compound  system  functional  remark  initial-state contribution to the defect-induced Si 2p binding-energy shift of an atom 1.2 Å from the defect's center [eV]  initial-state contribution to the defect-induced Si 2p binding-energy shift of an atom 1.3 Å from the defect's center [eV]  initial-state contribution to the defect-induced O 1s binding-energy shift of an atom 2.3 Å from the defect's center [eV]  defect-induced O 1s BE shift without final-state effects (mean of 2 atoms 2.4 Å from the defect center) [eV]  defect-induced O 1s BE shift without final-state effects (mean of 2 atoms 2.5 Å from the defect center) [eV]  initial-state contribution to the defect-induced O 1s binding-energy shift of an atom 2.6 Å from the defect's center [eV]
SiO2 on Si(001) (model 2)  O vacancy (charge 0; 2.5 Å into the amorphous SiO2 from the interface; nearest its centre are Si at 1.2 Å, Si at 1.3 Å and O at 2.3 Å) in a stack  PBEsol on HSE06 geometries  atoms' shifts narrowly missed their lab check; one small model of the interface  -0.05  0.00  0.08  0.08  0.01  0.06